[r2SCAN+rVV10] NbO2Br in Ama2: volume = 17.3 Å³/atom